Au2 La1 in Imma, (110) slab, d_slab = 3.9 Å / GGA-PBEsol / surface formation energy 1.13 J/m^2
Mg1 Ni2 Zr1 in Fm-3m, (110) slab, d_slab = 4.4 Å / BEEF-vdW / surface formation energy 1.49 J/m^2
Zn2SiO4 in I-42d, Mo substituting for Si, 1 in 6 / GGA-PBEsol / ΔE_sub 5.16 eV
Cd7 Se5 Te3 Zn1 in P3m1, neutral interstitial oxygen atom (O_i), 48-atom simulation cell / HSE06 hybrid DFT / calculated largest energy gap near the Fermi level 1.016 eV / calculated ε(lowest unoccupied) − ε(highest occupied) 1.016 eV
Ba1 Ir1 P2 Rh1 in I-4m2 / r2SCAN meta-GGA / DOS within ~0.2 eV of E_F 0.501 states/eV per atom
Fe8 Ga1 Hf3 in Cm, neutral iron vacancy (V_Fe) (site 3 of 4), 36 atoms per supercell, pure elements as reference / MS1 (remark: doubtful: it includes the strain energy of another functional's geometry) / energy of formation 2.89 eV
H1 I1 O1 Sr1 in P63mc, neutral hydrogen vacancy (V_H), 32-atom simulation cell / GGA-PBEsol / net spin magnetization integrated over the cell 0.962 Bohr magnetons / largest atomic spin magnetic moment 0.553 Bohr magnetons
Al2 Co1 Rh1 in Fm-3m, (110) slab, d_slab = 8.2 Å / SevenNet-l3i5 (machine-learned potential) / surface formation energy 1.65 J/m^2
Cu1 Hf4 Rh1 in P4/mmm, gold-on-copper substitution (Au_Cu), 1 in every 4 substituted / HSE06 hybrid DFT / ΔE_sub -0.96 eV
As2 Ga5 P2 Sb1 in C2, germanium-on-arsenic substitution (Ge_As), 1 in every 6 substituted / HSE06 hybrid DFT / calculated largest energy gap near the Fermi level 1.466 eV / calculated ε(lowest unoccupied) − ε(highest occupied) 0.000 eV
Ni1 Sb1 Sn1 in Pmn21, (110) slab, d_slab = 8.7 Å / HSE06 hybrid DFT (remark: doubtful: it includes the strain energy of another functional's geometry) / surface formation energy 0.75 J/m^2
Hf2 Ir3 Mg1 in P4/mmm, (110) slab, d_slab = 4.4 Å / HSE06 hybrid DFT / DOS within ~0.2 eV of E_F 0.467 states/eV per atom
Ag1 Ba2 In2 in C2/m, (010) slab, d_slab = 7.8 Å / HISS / work function 2.44 eV
Al1 Cl1 Hg1 S1 in P3m1, (11-20) slab, d_slab = 9.1 Å / HSE06 hybrid DFT / calculated band gap E_g 2.42 eV
Au2 Pt1 Sc4 Zn1 in R-3m, (11-20) slab, d_slab = 9.4 Å / r2SCAN+SOC / DOS within ~0.2 eV of E_F 0.793 states/eV per atom
Ga3AlAs4 in P3m1, neutral Al-on-Ga antisite (site 3 of 6), 48-atom cell, from the pure elements / OFR2 (remark: doubtful: it includes the strain energy of another functional's geometry) / energy of formation -0.32 eV
AlB2 in P6/mmm, Mn substituting for Al, 1 in 24 / r2SCAN meta-GGA / DOS within ~0.4 eV of E_F 0.123 states/eV per atom / DOS spin polarization near E_F 3.06 % / net spin magnetization integrated over the cell 2.908 Bohr magnetons / largest atomic spin magnetic moment 3.184 Bohr magnetons
As2 Ga6 N1 P3 in Pm, neutral arsenic vacancy (V_As) (site 1 of 2), 24-atom simulation cell / DFT-LDA (remark: doubtful) / net spin magnetization integrated over the cell 0.000 Bohr magnetons / largest atomic spin magnetic moment 0.000 Bohr magnetons
CuVO3 in Cm / DFT-LDA (remark: doubtful: it includes the strain energy of another functional's geometry) / enthalpy of formation -1.95 eV/atom
Nb3 V8 Zr1 in P3m1 / HSE06 hybrid DFT / DOS within ~0.4 eV of E_F 0.969 states/eV per atom
Bi1 Pb3 Pt1 in P42/mnm, tin-on-bismuth substitution (Sn_Bi), 1 in every 8 substituted / rev-vdW-DF2 / DOS within ~0.4 eV of E_F 0.458 states/eV per atom
chalcopyrite zinc tin arsenide, silicon-on-arsenic substitution (Si_As), 1 in every 16 substituted / optB86b-vdW / calculated ε(lowest unoccupied) − ε(highest occupied) 0.000 eV
C4 Si3 Ti1 in Amm2, neutral interstitial lithium atom (Li_i), 64-atom simulation cell / SCAN / calculated largest energy gap near the Fermi level 1.707 eV / calculated ε(lowest unoccupied) − ε(highest occupied) 0.000 eV
Mg2 Sn2 Sr1 in P4/nmm, (100) slab, d_slab = 9.5 Å / GGA-PBEsol / DOS within ~0.2 eV of E_F 0.293 states/eV per atom
Co2 Ni5 Pd4 in C2/m / EAM (force field) / Hill shear modulus 50.45 GPa / aggregate Young's modulus Y (VRH) 136.8 GPa / VRH Poisson's ratio 0.356 / longitudinal wave speed c_L in a polycrystal 4.741 km s⁻¹ / transverse acoustic velocity v_T in polycrystalline form 2.242 km s⁻¹ / θ_D^el 322.9 K
As2 In2 O1 Rb2 in C2/m, (010) slab, d_slab = 10.7 Å / GGA-PBEsol / surface formation energy 0.53 J/m^2
Cl3 Cr1 Cs2 I3 In1 in Fmm2 / GGA-PBEsol / hole eff. mass (directional harmonic avg.) 0.260 m_0 / highest phonon frequency at q = 0 for the cell used in the calculation 293.8 cm⁻¹ / largest atomic spin magnetic moment 2.837 Bohr magnetons
ZrTiPt2Si2 in Pmc21, (010) surface, 22.3 Å film / HSE06 hybrid DFT / calculated band gap E_g 0.00 eV
N4 Ta2 Zn1 in I41/amd, copper-on-zinc substitution (Cu_Zn), 1 in every 4 substituted / OFR2 (remark: doubtful: it includes the strain energy of another functional's geometry) / ΔE_sub 2.03 eV
Co1 Ga3 Sc1 in Pm-3m, silicon-on-gallium substitution (Si_Ga) (14-fold site), 1 in every 18 substituted / r2SCAN meta-GGA / DOS within ~0.4 eV of E_F 0.434 states/eV per atom
aluminum chloride in R-3 / DFT-LDA / highest phonon frequency at q = 0 for the cell used in the calculation 457.1 cm⁻¹
Ba1 Ir1 O6 Sr2 in C2/m / HSE06 hybrid DFT / Ba–neighbour distance averaged over the 5 closest atoms 2.567 angstrom / Sr–neighbour distance averaged over the 5 closest atoms 2.537 angstrom